The reaction N-H* + AlMe3 → N-AlMe2* + CH4 (first ligand exchange) on Si(100)-2×1 surface with one NH2 and one H per dimer and all NH2 groups aligned on one side of the row (cell area 1.18 nm²) was studied in HSE06-D3(BJ)//r²SCAN+rVV10 (remark: its k-points omit Γ, so the gap may be too wide), where its vacuum-aligned lowest empty level of the slab after reaction and purge of any gaseous product equals -2.60 eV.
Within r²SCAN+rVV10, the etch step (*O)SiF3 + HF(g) → *OH + SiF4(g) (HF breaking the last Si-O back bond; once the site has reacted with 1 HF) on fluorine-terminated (0001) surface of α-quartz SiO2 (9.7 F atoms per nm²) (cell area 1.44 nm²) (remark: one edge is a state of the slab's back) is found to have a lowest unoccupied eigenvalue of the reacted slab, referenced to the vacuum level, with no gas-phase products present of -2.66 eV.
The etch step (*Ge)3GeH + H2O(g) + H2O(g) → (*Ge)2GeH(OH) + *GeH + H2O(g) (H2O breaking the Ge-Ge back bond, with a second H2O as the proton's relay) on (111)-oriented germanium in which every top surface atom carries one H atom (cell area 1.25 nm²) was studied in r²SCAN+rVV10 (remark: its k-points omit Γ, so the gap may be too wide), where its lowest unoccupied eigenvalue of the reacted slab, referenced to the vacuum level, with no gas-phase products present equals -3.01 eV.